Computed values

the CCHCHCHC adsorbate on Mo(110) was studied in RPBE//rev-vdW-DF2 (remark: the same calculation in rev-vdW-DF2 missed its lab check), where its E_form using CH4 gas and H2 gas as references equals 5.27 eV. Within HSE06 on r²SCAN geometries, an O atom (bonded to 1 In, 1 Ga and 1 Zn; 2.95 Å from the defect) at interstitial H (charge -1; as H on metal; nearest metals Zn at 1.6 Å, Zn at 1.8 Å, Ga at 2.8 Å, Ga at 3.0 Å and In at 3.1 Å) in amorphous InGaZnO4 quenched at 3 K/ps (remark: such values missed their lab check; a learned potential made the glass; usually not the lowest form at this charge) is found to have a C_Q (e²qQ/h) of ¹⁷O of 3.37 MHz. The reaction Al* + 3 F* + HNMe2(g) → Al vacancy + AlF2(NMe2)(g) + HF(g) at a top Al atom (originally bonded to 3 F and 3 O) on fluorinated α-Al2O3(0001), with 10.2 F per nm² (in a rebuilt form of the surface, 1.37 nm² cell) was studied in RPBE//r²SCAN+rVV10 (remark: r2SCAN+rVV10 missed its lab check on which materials etch; the starting site has a lower form; the surface has many rebuilt forms, and lower ones may exist), where its overall reaction energy per atom removed equals 3.77 eV. Within r²SCAN+rVV10, polar orthorhombic (Pca21) ZrO2 with N on 1.56% of the anion sites and F on 1.56% of the anion sites (Zr32O62NF supercell, cell shape and volume relaxed to zero stress) is found to have a mean BEC of Zr of 5.36 e, a mean BEC of O of -2.69 e, a mean BEC of N of -3.26 e and a mean BEC of F of -1.62 e. interstitial F in amorphous In-Ga-Zn oxide (In:Ga:Zn = 3:1:2) (at a site where it rests at charge -1 as a fluoride ion, with F bonded to Zn at 2.01 Å, Zn at 2.17 Å, Fermi level at the conduction band minimum, against ½F2) was studied in HISS (remark: a learned potential made the glass; not checked against measurements; one site in one model), where its formation energy at charge -1 equals -3.50 eV. OH on the (101) face of low-cristobalite SiO2 bearing 4.9 single silanol groups per nm² (molecular adsorbate, areal density 0.61 nm⁻²) was studied in r²SCAN+rVV10, where its shortest O-H···O hydrogen bond length, from the adsorbate's H to the acceptor equals 1.75 Å and its largest change in O–H bond distance upon adsorption equals 0.020 Å. Within harmonic transition-state theory on RPBE//rev-vdW-DF2, the reaction Si3H8* + Cl* → SiH3SiH2SiH2* + HCl* on Ni/Si-terminated NiSi(010) (axes b < a < c) (remark: an adsorbate has partly split) is found to have a common logarithm of the rate constant of the forward reaction in s⁻¹ per site, at 200 °C and unit coverages of -1.8, a common logarithm of the rate constant of the forward reaction in s⁻¹ per site, at 300 °C and unit coverages of 0.6 and a common logarithm of the rate constant of the forward reaction in s⁻¹ per site, at 400 °C and unit coverages of 2.4. Within r²SCAN, an O atom (bonded to 1 In, 1 Ga and 2 Zn; 2.70 Å from the defect) at interstitial H (charge +1; as a hydroxyl; nearest metals Zn at 2.3 Å, Ga at 2.4 Å, Zn at 2.9 Å, Zn at 3.0 Å and In at 3.0 Å) in a-InGaZnO (In:Ga:Zn = 2:1:1) (remark: not checked against measurements; a learned potential made the glass; the structure isn't a minimum in HSE06; without the cell's charged background, about 0.2 eV higher per unit of positive charge; with the core hole its sign may differ) is found to have a ΔEB(O 1s, initial state) with respect to the pristine-film O average of 0.40 eV and a defect-induced initial-state shift in the O 1s binding energy of the same atom of -0.15 eV. Within HISS, H_i near the SiO2/4H-SiC(1-100) interface (site in a-SiO2 at 5.6 Å from interface no. 2, bound to 1 O in the +1 state and to 1 Si in the -1 state) (remark: one site in one model; a metastable level in HSE06; the H stays a proton, with its electrons on the stack's own atoms; the same calculation in HSE06 missed its lab check) is found to have an ε(+1/0) − E_VBM, 4H-SiC of 3.22 eV and an ε(0/-1) − E_VBM, 4H-SiC of 1.97 eV. The reaction O-H* + MoF6 → O-MoF5* + HF (with that O pulled off the surface) on OH-terminated amorphous HfO2 (6.7 OH nm⁻²) (in-plane cell area 1.19 nm², pressure of the gas 10 Pa) was studied in transition-state theory on HSE06-D3(BJ)//r²SCAN+rVV10 (remark: r2SCAN+rVV10 missed its lab check on sticking probabilities; a higher saddle may lie on the way; a lower path may exist; one patch of a glass that a learned potential made; other bonds change too; with estimated vibrations), where its log10 of the rate constant of the reverse reaction in s⁻¹ at 250 °C equals 5.8 and its log10 of the reaction probability at 250 °C equals 0.0. Within PBE0-D3(BJ), gaseous CoCl2(PH3) is found to have a total dipole moment of 5.27 D, an energy of the highest-lying occupied molecular orbital of -7.75 eV, a calculated HOMO/LUMO gap, ΔEH-L of 4.71 eV, a vibrational zero-point energy of 76.1 kJ mol⁻¹, a S⦵(298 K) of 387 J/(mol K) and a strongest IR band position (harmonic) of 456 cm⁻¹. Within r²SCAN+rVV10, the etch step *CoCl2 + *Cl → CoCl3(g) (the Co is an adatom, and takes Cl from the terrace) on Co(0001) with 7.1 Cl/nm² on the terrace (0.84 nm² surface cell) is found to have an atomic charge of the reacting Cl atom at the transition state from Bader analysis of -0.53 e. An O atom (bonded to 3 In and 1 Ga; to 2 In and 1 Ga without the defect; 2.94 Å from the defect) at an O vacancy holding one H (charge +1; as H on metal; the missing O was bonded to 1 In and 2 Ga; nearest metals Ga at 1.8 Å, In at 1.9 Å, Ga at 2.2 Å, Ga at 3.6 Å and Ga at 3.7 Å) in a-InGaZnO (In:Ga:Zn = 1:2:1) was studied in r²SCAN (remark: such values missed their lab check; a learned potential made the glass; includes a lasting rearrangement of the glass), where its C_Q (e²qQ/h) of ¹⁷O equals 3.85 MHz and its ηQ equals 0.61. Within optB88-vdW//rev-vdW-DF2, cleavage of hydrogen from surface-bound CH3CH, with CH3C and H both staying adsorbed, on Al3Ta(110) terminated by aluminum (remark: the same calculation in rev-vdW-DF2 missed its lab check) is found to have an activation energy from the adsorbed reactant of 0.93 eV. the gas-phase DEA channel ZnCl2(py) + e⁻ → ZnCl2⁻ + py (py: pyridine) was studied in r²SCAN-D4//ωB97X-D3(BJ) (remark: not checked against measurements), where its thermochemical reaction threshold ΔE(0 K) equals -0.07 eV. Within B3LYP-D4/C-PCM, the fourth transition state in the aqueous cleavage of the Ge-Ge bond of GeH2(OH)-GeH3 (a cluster model of germanium) by F⁻ (3 further explicit waters, etchant at 1 mol/L, associative path; at this point: H transfer) is found to have a Ge–Ge(leaving group) distance of 4.334 Å and an imaginary frequency magnitude of 1383 cm⁻¹.